Computed values

| Formula | Space group | System | Theory | Remark | Result |
|---|---|---|---|---|---|
| Sc6As2SeS | Pm | - | SG4 | - | volume 20.4 Å³/atom |
| monoclinic Ba₂BrCIN₂ | Cm | neutral nitrogen on the bromine site, 28-atom cell | r2SCAN meta-GGA | - | calculated maximum bandgap in the neighbourhood of the Fermi energy 1.786 eV; calculated E_gap (HOMO-LUMO) 1.786 eV |
| monoclinic INaO₆Pb₂ | P2₁/c | phosphorus atom occupying an oxygen lattice site (site 1 of 3), 1 in 24 | DFT-LDA | doubtful: it includes the strain energy of another functional's geometry | substitution energy 4.81 eV |
| monoclinic CdIn₄Sn₄ | Cm | - | DFT (PBEsol) | - | volume 25.4 Å³/atom |
| (001)-oriented orthorhombic perovskite GaO₃Y surface | - | 7.9 Å film | r2SCAN meta-GGA | - | calculated direct gap E_g,dir 3.327 eV |
| InNbO4 | P2/c | Er substituting for Nb, 1 in 4 | r2SCAN meta-GGA | - | total magnetization of the cell 5 μ_B; maximum local spin moment 3.138 μ_B |
| (001)-oriented cubic BiPdTe surface | P2₁3 | 6.6 Å film | r2SCAN meta-GGA | - | surface formation energy 0.42 J/m² |
| monoclinic Al₅InN₅P | Cm | neutral vacant nitrogen site (site 4 of 5), 36-atom cell | DFT-LDA | - | calculated maximum bandgap in the neighbourhood of the Fermi energy 0.396 eV; calculated E_gap (HOMO-LUMO) 0.000 eV |